| crystal | symmetry | system | functional | remark | result |
|---|---|---|---|---|---|
| ZrHfO4 | Pc | carbon-yttrium pair (C_O–Y_Hf), polar orthorhombic phase, Hf and Zr in alternate (001) planes, charge 0, spin 1/2, on the O site with 2 Hf and 2 Zr at a mean 2.19 Å, about C1 symmetry, nucleus: O with 1 C at 1.43 Å, 2 Zr at 2.17 to 2.22 Å and 2 Hf at 2.58 to 2.73 Å, 1.43 Å from the atom with the most spin | r2SCAN on HSE06 geometries | this charge is never the stable one; in a test radical the isotropic part was over 25% off the all-electron value | Fermi contact hyperfine coupling a_iso of ¹⁷O -22.4 MHz; ¹⁷O dipolar hyperfine coupling T (A∥ = a_iso + 2T) -17.5 MHz |
| monoclinic ZrO2 | P21/c | Mn on Zr's site, charge +1, spin 2, about C1 symmetry, nucleus: O with 1 Mn at 1.87 Å and 2 Zr at 2.10 Å, 1.87 Å from the atom with the most spin | PBEsol on HSE06 geometries | - | Fermi contact hyperfine coupling a_iso of ¹⁷O -0.17 MHz; ¹⁷O dipolar hyperfine coupling T (A∥ = a_iso + 2T) 3.22 MHz; ¹⁷O quadrupolar coupling constant CQ -3.51 MHz; local spin population from Voronoi analysis 0.057 electrons |
| m-HfO2 | - | carbon-tin pair (C_O–Sn_Hf), charge -1, spin 1/2, on the O site with 4 Hf at a mean 2.20 Å, about C1 symmetry, nucleus: O with 3 Hf at 2.08 to 2.26 Å and 1 Sn at 2.34 Å, 2.71 Å from the atom with the most spin | r2SCAN on HSE06 geometries | this charge is never the stable one; in a test radical the isotropic part was over 25% off the all-electron value | Fermi contact hyperfine coupling a_iso of ¹⁷O -15.6 MHz; ¹⁷O dipolar hyperfine coupling T (A∥ = a_iso + 2T) -4.47 MHz |
| alpha-Al2O3 | R-3c | interstitial Ag, charge +2, spin 1/2, about Ci symmetry, nucleus: O with 4 Al at 1.84 to 1.98 Å, 4.63 Å from the atom with the most spin, mean of 2 alike | PBEsol on HSE06 geometries | - | Fermi contact hyperfine coupling a_iso of ¹⁷O -2.09 MHz; ¹⁷O dipolar hyperfine coupling T (A∥ = a_iso + 2T) -1.44 MHz; ¹⁷O quadrupolar coupling constant CQ 2.18 MHz; local spin population from Voronoi analysis 0.008 electrons |
| low quartz (SiO2) | - | fluorine-zirconium pair (F_O–Zr_Si), charge 0, spin 1/2, about C1 symmetry, nucleus: O with 2 Si at 1.62 Å, 3.32 Å from the atom with the most spin | r2SCAN on HSE06 geometries | this charge is never the stable one; in a test radical the isotropic part was over 25% off the all-electron value | Fermi contact hyperfine coupling a_iso of ¹⁷O -11.7 MHz; ¹⁷O dipolar hyperfine coupling T (A∥ = a_iso + 2T) -1.21 MHz |
| rutile SnO2 | - | aluminum-nitrogen pair (Al_Sn–N_O), charge -1, spin 1/2, about C2v symmetry, nucleus: O with 1 Al at 1.97 Å and 2 Sn at 2.04 to 2.05 Å, 2.79 Å from the atom with the most spin, mean of 4 alike | r2SCAN on HSE06 geometries | in a test radical the isotropic part was over 25% off the all-electron value | Fermi contact hyperfine coupling a_iso of ¹⁷O -3.29 MHz; ¹⁷O dipolar hyperfine coupling T (A∥ = a_iso + 2T) -2.65 MHz |
| MgO | - | lithium-sodium pair (Li_Mg–Na_Mg), charge 0, spin 1, about C2v symmetry, nucleus: O with 6 Mg at 2.10 to 2.17 Å, 2.73 Å from the atom with the most spin, mean of 2 alike | PBEsol on HSE06 geometries | HSE06, which gave the structure, may spread the hole too far | Fermi contact hyperfine coupling a_iso of ¹⁷O -3.15 MHz; ¹⁷O dipolar hyperfine coupling T (A∥ = a_iso + 2T) -7.99 MHz; ¹⁷O quadrupolar coupling constant CQ -1.58 MHz; local spin population from Voronoi analysis 0.105 electrons |
| A-type La2O3 | - | antimony incorporated on the lanthanum sublattice (Sb_La), charge -1, spin 1/2, about Cs symmetry, nucleus: O with 1 Sb at 2.04 Å and 3 La at 2.44 to 2.46 Å, 2.04 Å from the atom with the most spin | DD-PBE0 on HSE06 geometries | this charge is never the stable one | Fermi contact hyperfine coupling a_iso of ¹⁷O -7.91 MHz; ¹⁷O dipolar hyperfine coupling T (A∥ = a_iso + 2T) -6.97 MHz; ¹⁷O quadrupolar coupling constant CQ -4.25 MHz; local spin population from Voronoi analysis 0.051 electrons |